Computed values

At the HSE12 level, SrSn2Te3 in P-3m1 shows an elastic stiffness coefficient c13 of 30.84 GPa, an elastic stiffness coefficient c33 of 64.79 GPa, an elastic stiffness coefficient c44 of 38.59 GPa, a Poisson's ratio (Hill) of 0.242, a vL (polycrystal) of 3.623 km s⁻¹ and a S-wave velocity of the polycrystalline material of 2.115 km s⁻¹.

According to MACE-MPA-0 (machine-learned potential), SmAuO2 in R-3m, #166 has a bulk modulus B of 105 GPa.